DFT results

| formula | space group | case | theory | remark | result |
|---|---|---|---|---|---|
| LaCl3(10-10) | - | reaction LaH* + Cl* + H2(g) → LaH2* + HCl(g) at a top La atom (originally bonded to 8 Cl), 1.96 nm² slab cell | rev-vdW-DF2//r2SCAN+rVV10 | not checked against measurements | reaction energy of the ligand's uptake 2.21 eV |
| pristine β-Si3N4(0001) | - | F atom (bonded to S; one of 5 alike) of intact adsorbed SF6, θ = 0.67 nm⁻² | r2SCAN ΔSCF on r2SCAN+rVV10 geometries | its lab check passed, but had no case like this; the surface is metastable, as it has a lower form; at best metastable, as a reacted form is lower; less sure, as electrons probably drifted into a level that the hole pulls down | core-level F 1s binding energy (from the vacuum level of the adsorbate-free surface, calibrated to one measured line) 694.19 eV |
| wurtzite ZnO | P63mc | N on O's site next to S on O's site, charge +2, spin 1/2, about C1 symmetry, nucleus: O with 4 Zn at 1.96 to 1.99 Å, 3.05 Å from the atom with the most spin | DFT-HSE06 | - | net p spin on the atom (in its PAW sphere) 0.021 electrons |
| the gas-phase ligand exchange IrHF5 + SiH4 → IrH2F4 + SiH3F | - | - | ωB97X-D3(BJ) | - | Ir-F distance (reacting bond in the first reactant) 1.91 Å; Ir-F Mayer bond order (reacting bond in the first reactant) 0.77; Hirshfeld charge on the Ir in the first reactant 0.77 e; Si-H distance (reacting bond in the second reactant) 1.48 Å; Si-H Mayer bond order (reacting bond in the second reactant) 0.96; Hirshfeld charge on the Si in the second reactant 0.29 e |